First-principles data

- Cs2Mg3Te4 (Ibam, no. 72): r2SCAN+rVV10 enthalpy of formation -1.23 eV atom⁻¹